First-principles data

Within DFT (PBE), Al2AsSb (P-4m2) is found to have an electron effective mass m* of 0.15 mₑ.
rutile hafnia was studied in PW91, where its electron effective mass m* equals 0.72 mₑ.
Within GFN1-xTB (tight binding), rock-salt AgCl (Fm-3m) (at 2 GPa) is found to have an electron effective mass m* of 0.70 mₑ. When AgCl (Fm-3m) at ambient pressure is measured, the electron mass is 0.43 m_e (polaron mass, cyclotron resonance).
thallium(I) hexafluorosilicate (#225) (lattice parameters set to K<sub>2</sub>SiF<sub>6</sub> values) was studied in DFT (PBE), where its electron effective mass m* equals 0.50 mₑ.
Within PBEsol+D3(BJ), ZnTe (F-43m) (-1.5% biaxial strain in the (110) plane) is found to have an electron effective mass m* of 0.10 mₑ. As measured, unstrained ZnTe (F-43m) has an electron mass of 0.12 m_e (weighted average over directions).
Within SCAN, rock-salt NaCl (at 2 gigapascals) is found to have an electron effective mass m* of 0.40 mₑ.
ScGaAlN3 (I4mm) was studied in WC (remark: doubtful), where its electron effective mass m* equals 0.25 mₑ.
Within DFT (PBEsol), SrS (Fm-3m) (on the lattice of CaS) is found to have an electron effective mass m* of 0.34 mₑ.